Computed values

Crystal  Space group  Case  Theory  Remark  Defect density threshold for 10% suppression of κ_ph at T = 300 K [cm^-3]  Defect density threshold for 50% suppression of κ_ph at T = 300 K [cm^-3]
cubic diamond (C)  -  K_C defect, q = +1, 2S = 2, no scattering by free electrons or holes  PBEsol (partly with r²SCAN force constants) + T-matrix and Boltzmann transport  the same calculation in r2SCAN missed its lab check on dopants that give free carriers; leaves out scattering by the defect's spin or reorientation; from a small supercell, whose images affect the defect strongly; rough, as it relaxed to another structure than r2SCAN's; that move may be an artifact of one k-point; rough, as its distortion may be an artifact of one k-point  1.2e+18  1.8e+19
4H-SiC  P6₃mc  Ge_Si defect, 4H structure, uncharged defect at the h site of the Si sublattice, mean over all directions  HSE06 (partly with r²SCAN force constants) + T-matrix and Boltzmann transport  the same calculation in r2SCAN missed its lab check  5e+18  1e+20